| crystal | functional | energy relative to the starting structure [eV] |
|---|---|---|
| Si: the Si(001) surface with 4 Ge added, structure 270fe0 | DFT (r2SCAN) | -0.51 |
| TiN: the TiN(001) surface with 2 O, 1 W and 3 H added, structure 16208d | PBEsol | -9.04 |
| SiO2: α-quartz with 1 N and 3 O added, in charge state −1, structure 780578 | PBEsol | -1.86 |
| GaN: GaN with 1 C and 1 Mg added, and 2 Ga and 1 N removed, in charge state −2, structure 13ad77 | PBEsol | -0.36 |
| Ge: germanium with 1 B, 1 C and 1 H added, and 2 Ge removed, structure 6b3267 | DFT (r2SCAN) | 0.14 |
| HfO2: monoclinic HfO2 with 1 Ti and 2 H added, and 1 Hf removed, structure 385857 | PBEsol | -1.52 |
| α-Al2O3 + 1 C + 1 N + 1 O − 2 Al (q = −1, structure 955883) | PBEsol | 0.26 |
| ZrO2: monoclinic ZrO2 with 1 C and 2 Si added, and 2 Zr removed, structure bc2750 | DFT (r2SCAN) | -1.46 |